Calculated properties

## a-InGaZnO4 (cooling rate 270 K/ps), Ga atom (bonded to 5 O; 3.97 Å from the defect) at an O vacancy (charge 0; the missing O was bonded to 1 In, 1 Ga and 2 Zn; nearest metals Zn at 1.7 Å, Zn at 1.7 Å, Ga at 1.7 Å, In at 2.4 Å and In at 3.4 Å)
DFT-r2SCAN results
remark: such values missed their lab check; a learned potential made the glass; includes a lasting rearrangement of the glass
quadrupole coupling C_Q of ⁷¹Ga: -10.9 MHz
field-gradient asymmetry η: 0.32